Computed values

| crystal | system | theory | remark | E_seg vs. substitutional solute in bulk Mo (E_seg < 0: segregation favored) [eV] |
|---|---|---|---|---|
| Cu in bcc Mo at the Σ = 3 symmetric tilt boundary, GB plane (112), rotation axis [11̄0] | substituting for Mo 1.4 Å from the boundary plane, one solute atom per 0.73 nm² | r2SCAN | this method missed its lab check | -0.32 |